Computed values

formula  symmetry  theory  formation energy [eV per atom]
Zn$_4$CdSSe$_4$  Imm2, No. 44  revPBE+D3(BJ)  -0.66